Calculated properties

HSE06 hybrid DFT run on Sr2CdBiSb (space group Cmc21) finished: calculated band gap E_g = 0.7 eV